Task: estimate the DFT (r2SCAN) result for Ca2LaSbO6 [R-3].
Answer: Ca-site V_zz 3.65 ×10²¹ V/m², η_Q(Ca) 0.00, absolute value of eQV_zz/h at the calcium nucleus 3.60 MHz, maximum calcium nuclear quadrupole resonance (NQR) frequency 0.772 MHz, La-site V_zz 13.6 ×10²¹ V/m² and η_Q(La) 0.00

Task: estimate the DFT (r2SCAN) result for rutile HfO2 [P42/mnm].
Answer: Hf-site V_zz 16.4 ×10²¹ V/m², η_Q(Hf) 0.72, absolute value of eQV_zz/h at the hafnium nucleus 1337 MHz, maximum hafnium nuclear quadrupole resonance (NQR) frequency 271 MHz, O-site V_zz -1.79 ×10²¹ V/m² and η_Q(O) 0.27